compound & symmetry & system & theory & remark & energy of substitution [eV] \\
\hline
AgNCO & #11 & Ge$_{N}$ defect, 1-in-8 replacement & DFT-LDA & doubtful: it includes the strain energy of another functional's geometry & 2.82 \\
purple gold (AuAl$_2$) & - & Pt$_{Al}$ defect, 1-in-16 replacement & DFT (PBEsol) & - & 0.77 \\
Hf$_2$Ni$_9$As & #123 & Nb$_{Hf}$ defect, 1-in-8 replacement & DFT (PBEsol) & - & 1.00 \\
CrNbCN & #160 & Sn$_{Nb}$ defect, 1-in-7 replacement & DFT (PBEsol) & - & 5.29 \\
Mg$_4$STe$_3$ & #31 & Se$_{S}$ defect, 1-in-4 replacement & SevenNet-l3i5 (machine-learned potential) & - & 0.31 \\
LaGaSbBi & #4 & P$_{Bi}$ defect, 1-in-8 replacement & HSE06 hybrid DFT & doubtful: it includes the strain energy of another functional's geometry & 0.19 \\
zircon-type yttrium orthovanadate & - & H$_{O}$ defect, 1-in-24 replacement & DFT (PBEsol) & - & 4.80 \\
NbMo7 & R-3m & Zr substituting for Nb, 1 in 4 & PET-OMAD-S (machine-learned potential) & - & 0.27 \\